DFT results

ZnGaSn in F-43m by DFT-r2SCAN → color coordinate L* 94, CIELAB a* (+ red, − green) -1, b* 2, CIELAB chroma 2
tetragonal Ag1 Ba2 In4 Pt3 in #115 by DFT-r2SCAN → color coordinate L* 82, CIELAB a* (+ red, − green) -5, b* 12, CIELAB chroma 13
orthorhombic Pt3 Y3 Zn1 in #63 by DFT-r2SCAN → color coordinate L* 79, CIELAB a* (+ red, − green) 1, b* 13, CIELAB chroma 13
TbPdAl in Pnma by DFT-r2SCAN → color coordinate L* 80, CIELAB a* (+ red, − green) 0.00, b* 4, CIELAB chroma 4